Calculated properties

PBEsol+DMFT run on FeO2 [P4_2nm, tetragonal], uniaxial strain ∥ [100]: +0.8% finished: largest persistent d-electron local moment in the paramagnet = 1.974 Bohr magnetons, maximum instantaneous local moment of a d shell = 2.403 Bohr magnetons, quasiparticle mass enhancement 1/Z = 4.732